First-principles data

| Crystal | Symmetry | Functional | Volume [Å³ per atom] |
|---|---|---|---|
| MoCoRh5Pb | No. 47 | r2SCAN meta-GGA | 14 |